DFT results

Compound & Space group & Theory & Plasma frequency [eV] & √⟨v_F²⟩ [×10⁵ m/s] & ρλ [×10⁻¹⁶ Ω m²] & ω$_{p}$,min [eV] & Highest plasma frequency ω$_{p}$ in any direction [eV] & ρλ along the most favorable axis [×10⁻¹⁶ Ω m²] \\
\hline
BaCa2Cu & P4/mmm & DFT (r2SCAN) & 2.71 & 4.67 & 37.4 & 0.84 & 3.26 & 26.7 \\